Computed values

When Cu$_3$Pd$_6$Ta in P2$_1$/m is calculated with r2SCAN meta-GGA, the partial DOS of Ta 5d states at E$_F$ per eV and Ta atom is 0.84, the partial DOS of Pd 4d states at E$_F$ per eV and Pd atom is 0.24 and the partial DOS of Cu 3d states at E$_F$ per eV and Cu atom is 0.15.

When PaOAt$_3$ in C2/m is calculated with r2SCAN+rVV10, the average volume per atom is 36.6 A^3/atom.

We ran r2SCAN meta-GGA on PtIr$_3$Y$_2$Ge$_4$ in P-4m2 and found that its reflectivity at 450 nm is 41 %, its reflectivity at 550 nm is 46 %, its reflectivity at 633 nm is 55 % and its reflectivity at 650 nm is 57 %.

When AlNi$_9$Mn$_2$ in P4/mmm is calculated with r2SCAN meta-GGA, the magnetic moment per atom is 0.99 Bohr magnetons per atom.